Computed values

| Compound | Case | Theory | Remark | Result |
|---|---|---|---|---|
| the reaction Al(CH3)2Cl* + RuCl2(CO)3* → Al(CH3)2Cl2* + RuCl(CO)3* on Al-terminated RuAl(100) | - | rev-vdW-DF2 | this method missed its lab check; close to its periodic image, so may depend on the cell's size; no saddle, as the path falls straight to the products | forward barrier on the proposed reaction coordinate, measured from the reactants adsorbed apart from each other 0.10 eV |
| Ru(CO)<sub>4</sub> + I⁺ + 2e⁻ channel in the electron ionization of gas-phase RuI(CO)<sub>4</sub> | - | ωB97M-V//ωB97X-D3(BJ) | not checked against measurements; includes a large, rough spin-orbit shift | reaction threshold energy from thermochemistry at 0 K 12.27 eV |
| (101) surface of α-cristobalite SiO<sub>2</sub> with a single-silanol density of 4.9 nm⁻² | etch step (*O)3HfF + HCl(g) → (*O)2HfClF···*OH (HCl adding across the Hf-O back bond; Hf in place of the reacting Si atom), 1.63 nm² cell | RPBE//r²SCAN+rVV10 | not checked against measurements; a lower adsorbed state, with the proton already passed, may exist | ΔE<sub>ads</sub> prior to reaction (< 0 when bound) 0.01 eV |
| precursor complex in the gas-phase ligand metathesis of IrF<sub>6</sub> with SiH<sub>2</sub>Cl<sub>2</sub> giving IrClF<sub>5</sub> and SiH<sub>2</sub>ClF | quartet | PBE0-D3(BJ)//ωB97X-D3(BJ) | not checked against measurements; strong spin-orbit coupling is left out | relative enthalpy ΔH at 298 K (isolated reactants taken as zero) 48.7 kJ mol⁻¹ |
| InGaZnO<sub>4</sub> quenched into the amorphous state at 3 K ps⁻¹ | O atom (bonded to 2 In and 1 Ga; 2.29 Å from the defect) at an O vacancy (charge +2; the missing O was bonded to 3 In and 1 Zn; nearest metals In at 2.2 Å, In at 2.3 Å, In at 2.6 Å, Zn at 2.7 Å and Ga at 3.1 Å) | LAK on r²SCAN geometries | such values missed their lab check; a learned potential made the glass | NQCC C_Q for ¹⁷O 5.51 MHz |
| amorphous In-Ga-Zn oxide (In:Ga:Zn = 2:1:1) | Ga atom (neighbours O at 1.85, 1.89, 2.01 and 2.16 Å; nearest metal In at 3.00 Å; 1.78 Å from the defect) with the most spin in its sphere at an O vacancy (charge +1; the missing O was bonded to 1 In, 1 Ga and 1 Zn; nearest metals Ga at 1.8 Å, In at 2.3 Å, Zn at 2.6 Å, Ga at 3.4 Å and Zn at 3.5 Å) | HSE06 on r²SCAN geometries | a learned potential made the glass; it may ionize in a larger cell; this form is never the stable one in HSE06 | integrated s spin density within the atom's PAW sphere 0.097 electrons; n<sub>p</sub>↑ − n<sub>p</sub>↓ within the atomic PAW sphere 0.083 electrons; d-projected spin population within the atomic PAW sphere 0.005 electrons |
| lone cesium atom on a free-standing one-layer 1H-MoSe<sub>2</sub> membrane with one missing Se atom in the top face | - | HSE06+rVV10 on r²SCAN+rVV10 geometries | not checked against measurements | penetration barrier from above, relative to the landing site 9.00 eV; through-layer migration barrier for an atom landing on the lower face, relative to its landing site 8.53 eV |
| interstitial hydrogen near the interface between amorphous HfO<sub>2</sub> and the underlying amorphous In<sub>2</sub>O<sub>3</sub> | 6.8 Å into the amorphous In2O3 from interface 2, bonded to 1 O at charge +1, bonded to 2 In at charge -1 | r2SCAN | one site in one model; one charge is only metastable; not converged with the cell's size; the same calculation in HSE06 missed its lab check | E(+1/0) − E<sub>V</sub>, with E<sub>V</sub> of amorphous In<sub>2</sub>O<sub>3</sub> 5.09 eV |
| gas-phase reaction CoCp(CO) + SiH(OSiH3)3 → CoH(Si(OSiH3)3)Cp(CO) | second reactant: a molecular model of a hydride; surface modeled: silica | collision-limit rate theory on PBE0-D3(BJ)//ωB97X-D3(BJ) | not checked against measurements; no saddle was found, and the real rate may be far lower; needs a change of spin, so may be far slower; the bond is only partly broken in the product | log₁₀ k<sub>∞</sub> at 100 °C (upper limit, singlet PES, k<sub>∞</sub> in cm³ molec⁻¹ s⁻¹) -9.6; log₁₀ k<sub>∞</sub> at 200 °C (upper limit, singlet PES, k<sub>∞</sub> in cm³ molec⁻¹ s⁻¹) -9.6; log₁₀ k<sub>∞</sub> at 300 °C (upper limit, singlet PES, k<sub>∞</sub> in cm³ molec⁻¹ s⁻¹) -9.9; log₁₀ k<sub>∞</sub> at 400 °C (upper limit, singlet PES, k<sub>∞</sub> in cm³ molec⁻¹ s⁻¹) -10.7 |
| bond-breaking step that turns adsorbed CH<sub>3</sub>CNCH<sub>2</sub> into adsorbed CH<sub>3</sub>CNCH plus hydrogen adatom on Al/Ir-terminated IrAl(110) | - | RPBE//rev-vdW-DF2 | - | activation energy from the adsorbed reactant 0.28 eV |
| decomposition of surface-bound CH<sub>3</sub>CO to surface-bound CH<sub>3</sub>C and oxygen adatom on Mo(321) | - | RPBE//rev-vdW-DF2 | - | activation energy from the adsorbed reactant 0.29 eV |
| extra Mo atom in amorphous SiO<sub>2</sub> with one OH group per six Si | charge +1, mean over cells | r2SCAN | the glass is a bond-switching model; a saddle is unconfirmed | Q<sub>Bader</sub>(Mo) at the saddle point of the migration path 1.47 e; N↑ − N↓ at the saddle point of migration 3 Bohr magnetons; closest-atom distance from Mo in the transition-state configuration for migration 1.75 Å; network deformation energy of the glass in the activated state of the diffusion hop 5.96 eV |
| antipolar orthorhombic (Pbca) ZrO<sub>2</sub> doped with 6.25 cat.% Ce | clamped to the polar phase's (111) plane at +2% biaxial strain, in its own lowest orientation, one quasi-random Zr30Ce2O64 cell | r²SCAN+rVV10 | not checked against measurements | shortest lattice parameter of the pseudocubic cell 5.117 Å; intermediate pseudocubic lattice parameter 5.145 Å; longest cell edge in the pseudocubic setting 5.319 Å |
| amorphous Al<sub>2</sub>O<sub>3</sub> surface bearing 7.2 OH groups per nm² | bis(ethylcyclopentadienyl)ruthenium adsorbed on a full inhibitor layer of ethanol (bound by EtOH + OH* → C2H5O* + H2O; 5.4 per nm²), less one molecule per cell,, 1.11 nm² cell | transition-state theory on ωB97M-V//r²SCAN+rVV10 | not checked against measurements; one patch of a glass that a learned potential made; the slab has a lower form; with estimated vibrations | Arrhenius desorption activation energy of the intact molecule at 250 °C 0.87 eV; base-10 logarithm of the rate constant for desorption of the intact molecule in s⁻¹ at 150 °C 7.8; base-10 logarithm of the rate constant for desorption of the intact molecule in s⁻¹ at 250 °C 9.9; base-10 logarithm of the rate constant for desorption of the intact molecule in s⁻¹ at 350 °C 11.2 |
| hydroxylated m-HfO<sub>2</sub>(-111) with terminal and bridging OH coverages of 2.3 and 2.3 nm⁻² | surface O atom (bonded to 2 Hf, and to Hf of the adsorbate; 0.6 Å below the adsorbate-free surface's top heavy atom) beside the adsorbed product of the step (O)2Hf(NMe2)2* + H2O → (O)2Hf(NMe2)(OH)* + HNMe2 (earlier: Hf(NMe2)4 binds at O-H and loses NMe2 as HNMe2, then the grafted group loses NMe2 as HNMe2 to another O-H), coverage 0.76 per nm² | r²SCAN+rVV10 | the product may have lower forms | minimum O–Hf bond length 2.09 Å; largest bond length d(O–Hf) 2.23 Å; bond length between surface O and adsorbate Hf 1.98 Å |
| one N atom filling a single Al vacancy in the top atomic layer of the Al-terminated (100) facet of NiAl | N relaxes off the site | r²SCAN+rVV10 on rescaled rev-vdW-DF2 geometries | the same calculation in rev-vdW-DF2 missed its lab check on pure metals; metastable, as the impurity lies over 1 eV lower away from the site; reference state: run without spin, though it may be magnetic | segregation energy E<sub>seg</sub> with respect to the same type of site at a depth of 5.7 Å (negative if this site is favoured) -2.07 eV |